Computed values

- Cu$_2$SnBr$_6$ in R-3, #148, sheet, 1L: HSE06+D3 electron affinity 4.96 eV
- Ba$_2$Ca$_2$SbBiS in I4mm, #107, (100) surface plane, 5.2 Å thick: HSEsol electron affinity 1.70 eV
- ordered CdS$_{0.4}$Se$_{0.6}$ in I-4m2, #119, (100) surface plane, 8.5 Å thick: r²SCAN electron affinity 4.20 eV
- ZnPSeS$_2$ in C2/m, #12, sheet, 2-layer stack: LDA electron affinity 4.35 eV
- KAuC$_2$ in P4/mmm, #123, (110) surface plane, 14.9 Å thick: HSE12 electron affinity 2.67 eV
- In$_5$N$_2$As$_2$Sb in Cm, #8, (010) surface plane, 4.0 Å thick: HSE electron affinity 3.46 eV
- ordered Mg$_{0.5}$Hg$_{0.5}$Se in Pna2$_1$, #33, (100) surface plane, 3.7 Å thick: r²SCAN electron affinity 3.73 eV
- CaCuSb in P63/mmc, (11-20) surface, 4.4 Å film: GAM electron affinity 3.27 eV
- elemental silicon (Si) in C2/m, #12, (110) surface plane, H-passivated thin film, t = 10.8 Å: r²SCAN electron affinity 3.36 eV
- Ra2AsI in R-3m, (11-20) surface, 7.4 Å film: GGA-PBEsol electron affinity 2.66 eV
- palladium phosphide sulfide (PdPS) in Pbcn, #60, sheet, 1L: HSE06+D3 electron affinity 4.18 eV
- NaIn$_2$I$_3$ in Immm, #71, (001) surface plane, 7.2 Å thick: LDA electron affinity 3.76 eV
- silicon monophosphide (SiP) in R3m, #160, sheet, 4-layer stack: r²SCAN+D3(BJ) (remark: doubtful) electron affinity 4.58 eV
- In2SeS in Imm2, sheet, 1 layer: r²SCAN+rVV10 electron affinity 4.27 eV
- ThOHCl in R-3m, sheet, 1 layer: HSE06+D3(BJ) electron affinity 3.25 eV
- K2HSBr in P21/m, (010) surface, 7.2 Å film: HSE12s electron affinity 1.58 eV